Computed values

PBEsol+D3(BJ) gives LaB2C2 (space group P4/mbm) (remark: doubtful: it includes the strain energy of another functional's geometry) a formation energy from the elements of -0.47 eV atom⁻¹. HSE12s gives In6Al2Pd2Ce (space group C2/m) a magnetization M of 0.09 μ_B/atom. hybrid DFT (HSE06) gives BeMnTe2 (space group Cm) (remark: not the ground state) a calculated band-gap energy of 1.73 eV. DFT (PBEsol) predicts that a (100) thin film of GaPtCoTi (thickness of about 10 Å, with substitution of the outermost Ga by Pb) has a calculated band-gap energy of 0.00 eV. DFT (r2SCAN) predicts that Y2ScAlO6 (space group R-3) has an effective mass of electrons of 0.97 mₑ. hybrid DFT (HSE06) gives a (100)-oriented surface of NiCs2Cl5 (space group I4mm) (thickness t = 14.4 Å) a magnetization M of 0.12 μ_B/atom. DFT (LDA) gives Ir(Pt) (site 2 of 3) in Ni3Pt5Fe2 (space group P4/mmm) (20% Ir doping) a near-Fermi-level density of states (DOS, window half-width ≈ 0.4 eV) of 1.323 states/eV per atom, a degree of spin polarisation around EF of -2.25 %, a cell spin magnetic moment of 5.871 μB and a largest atomic spin magnetic moment of 2.540 μB. DFT (PBEsol) predicts that TaCaSrBaO6 (space group Cm) has a V/N of 14.6 A^3/atom. HISS predicts that a (100)-oriented surface of AlB5N6 (space group C2) (thickness t = 4.0 Å) has a valence band maximum below the vacuum level of 7.95 eV. vdW-DF-cx gives RhY2Si2 (space group C2/m) a near-Fermi-level density of states (DOS, window half-width ≈ 0.4 eV) of 0.641 states/eV per atom. SCAN+rVV10 predicts that ordered ZnSi0.25Ge0.75O3 (space group R3) has an effective mass of electrons of 0.27 mₑ. MS-PBEl predicts that Sb(Se) (site 2 of 3) in WTaSSe3 (space group P-3m1) (1 in every 18 substituted) has a near-Fermi-level density of states (DOS, window half-width ≈ 0.4 eV) of 0.356 states/eV per atom. SOGGA11-X gives NbTl2CsTe4 (space group I-42m) a calculated band-gap energy of 3.80 eV. DFT (r2SCAN) gives Ru2Zn11In (space group P1) (close pair) a near-Fermi-level density of states (DOS, window half-width ≈ 0.4 eV) of 0.353 states/eV per atom and a defect pairing energy (negative when pairing is favourable) of 0.041 eV. DFT (r2SCAN) predicts that a (100)-oriented surface of CuYbAs2 (space group P4/nmm) (thickness t = 3.9 Å) has a work function of 4.56 eV. hybrid DFT (HSE06) predicts that a (010)-oriented surface of TaVO4 (space group P21/c) (thickness t = 9.4 Å) has a valence band maximum below the vacuum level of 7.12 eV.